- bare 4H-SiC(11-20), surface C atom (bonded to 3 Si, and to C of the adsorbate; level with the adsorbate-free surface's top heavy atom) beside reacted acetic acid (split into C2H3O2 (on C and Si) and H (on C)), coverage 0.93 per nm²: r2SCAN on r2SCAN+rVV10 geometries (remark: other products may be lower) Bader charge of C (ground state) -2.05 e, Bader charge of C (with the core hole, counting its charge) -1.98 e
- amorphous HfO2 with 6.7 OH per nm², C atom (bonded to 3 H and N; one of 8 alike) of intact adsorbed Mo(NMe2)4, coverage 0.84 per nm²: r2SCAN on r2SCAN+rVV10 geometries (remark: one small patch, and a learned potential made the glass; a lower magnetic state wasn't used; at best metastable, as a reacted form is lower) Bader charge of C (ground state) 0.38 e, Bader charge of C (with the core hole, counting its charge) -0.78 e, adsorbate's gain of Bader electrons with the core hole (which overstates the charge transfer) 0.12, range of the initial-state C 1s shifts over the like atoms (highest less lowest) 0.79 eV
- (0001)-oriented α-Al2O3 with its surface hydroxylated to 15.3 bridging OH per nm², C atom (in a molecule with no bond to the surface; bonded to 3 H and N; one of 2 alike) of intact adsorbed 1,3-dimethylimidazol-2-ylidene, θ = 0.73 nm⁻²: r2SCAN on r2SCAN+rVV10 geometries Bader charge of C (ground state) 0.33 e, Bader charge of C (with the core hole, counting its charge) -0.77 e, adsorbate's gain of Bader electrons with the core hole (which overstates the charge transfer) 0.07, range of the initial-state C 1s shifts over the like atoms (highest less lowest) 0.07 eV
- amorphous SiO2 with 4.1 OH per nm², C atom (in C2H8NSi; bonded to 3 H and C) of the adsorbed product of the step O-SiH2(NEt2)* → O-SiH2(NHEt)* + CH2=CH2 (earlier: SiH2(NEt2)2 binds at O-H and loses NEt2 as HNEt2), coverage 0.69 per nm²: r2SCAN on r2SCAN+rVV10 geometries (remark: one small patch, and a learned potential made the glass; the surface is metastable, as it has a lower form; the product may have lower forms) Bader charge of C (ground state) 0.02 e, Bader charge of C (with the core hole, counting its charge) -1.12 e, adsorbate's gain of Bader electrons with the core hole (which overstates the charge transfer) 0.07
- bare NiSi(010), in the setting Pnma, whose b is the shortest axis, C atom (in C4H9S; bonded to 2 H and 2 C; one of 2 alike) of reacted BuSH (split into C4H9S (on Si) and H (on Si)), coverage 0.89 per nm²: r2SCAN on r2SCAN+rVV10 geometries (remark: the thin slab distorts; the surface is metastable, as it has a lower form; other products may be lower; the hole is probably overscreened in this small cell) Bader charge of C (with the core hole, counting its charge) -1.06 e, adsorbate's gain of Bader electrons with the core hole (which overstates the charge transfer) 0.33
- ruthenium (0001) bearing a complete H adlayer in the fcc positions, C atom (in C8H23N2Si; bonded to 2 H, N and C; C-N 1.50 Å, C-C 1.51 Å; one of 2 alike) of reacted SiH2(NEt2)2 (turned into C8H23N2Si (with H from the slab, on Ru)), θ = 0.63 nm⁻²: r2SCAN on r2SCAN+rVV10 geometries (remark: other products may be lower) Bader charge of C (ground state) 0.26 e, Bader charge of C (with the core hole, counting its charge) -0.79 e, adsorbate's gain of Bader electrons with the core hole (which overstates the charge transfer) 0.44, range of the initial-state C 1s shifts over the like atoms (highest less lowest) 0.18 eV